At the HSE06 level, tetragonal ordered CsSrAs0.5Sb0.5 (P4mm, no. 99) shows a mean electron effective mass of 0.23 m_e.
According to r2SCAN, tetragonal ordered PbCd0.5Hg0.5Se2 (I-42m, no. 121) has a theoretical band gap of 0.6 eV.